rev-vdW-DF2 gives Al(C2H5)(CH3) on aluminum-terminated D0₂₃-structured ZrAl3(110) (remark: this method missed its lab check; some starts fell apart, so it may be short-lived) a formation energy (against Al(s), CH4(g) and H2(g)) of 1.29 eV.